Crystal  Case  Functional  Remark  Screening function φ(0.07 Å)  Screening function φ(0.1 Å)  Screening function φ(0.125 Å)  Screening function φ(0.15 Å)  Screening function φ(0.2 Å)  Screening function φ(0.25 Å)
isolated neutral Be–Cr atom pair  lowest-energy state found, ratio of the interatomic potential to the unscreened nuclear repulsion  scalar-relativistic r²SCAN  not checked against measurements  0.610  0.513  0.451  0.400  0.315  0.247